Compound; Space group; Case; Theory; Remark; Result
trigonal Al3N6Sc2Y; P-3m1, trigonal; Al_Y^0, 48-atom cell, μi = μi(pure element); SCAN+rVV10; doubtful: it includes the strain energy of another functional's geometry; formation energy 1.11 eV
orthorhombic O7SeTe2; Pmn21, orthorhombic; two-dimensional crystal, 1L nanosheet; rVV10; -; ionization energy 8.35 eV
CoTeS2; R-3m; P substituting for S, 25% P; r²SCAN; -; "lattice constant a 3.392 Å; lattice constant c 23.50 Å; mean distance from the doped site to its 3 nearest neighbours 2.212 Å; change in volume per atom 1.755 %"
Heusler AlPd2Sc; Fm-3m, cubic; Ga_Al, 1 of 8 replaced; r²SCAN; -; substitution energy 0.31 eV
orthorhombic Cu5GePd6; Cmmm, orthorhombic; -; r²SCAN; -; "lattice constant a 4.234 Å; lattice constant b 12.71 Å; lattice constant c 5.964 Å; density 10.65 g/cm³; mean distance to the nearest neighbour 2.560 Å; shortest distance between two atoms 2.545 Å"
hexagonal As2CuPdSr2; P-6m2, hexagonal; La_Sr, 1 of 8 replaced; r²SCAN; doubtful: the k-mesh, or the interpolation on it, may be too coarse; density of states within about 0.4 eV of the Fermi level 0.184 states/eV per atom
Sc5NCl8; C2/m; neutral Sc vacancy (12-fold site), 28-atom cell, from the pure elements; GGA-PBEsol; doubtful; formation energy 2.14 eV
orthorhombic CuHf2Ni5; Pmm2, orthorhombic; -; r²SCAN; -; "density 11.51 g/cm³; mean distance to the nearest neighbour 2.513 Å; mean distance from Ni to its 12 nearest neighbours 2.623 Å; mean distance from Cu to its 12 nearest neighbours 2.645 Å"